cubic Cu [Fm-3m, no. 225], Mo impurity on the (111) surface, unreconstructed, with the B step (close-packed, with a triangular microfacet), on the vicinal (332) surface with terraces 11.7 Å wide, one Mo per 7.6 Å of step, with Mo in place of a top-layer Cu atom at the step's foot by r2SCAN+rVV10 on rescaled PBEsol geometries (remark: relaxed with another moment than this method's; a lower electronic state may be missing) => μ(Mo) 0.9 μ_B